Calculated properties

[optB86b-vdW] 3-layer stack of BN in Ab Ba Ab stacking, atomic planes listed from the bottom, A/B/C for anions and a/b/c for cations (remark: not checked against measurements): lattice constant (fixed at the lone layer's) = 2.510 Å, interlayer binding energy (per interface) = 24.81 meV/Å², electrostatic potential step (vacuum above minus below) = 0.0 mV, out-of-plane 2D polarization (positive upward) = 0.000 pC/m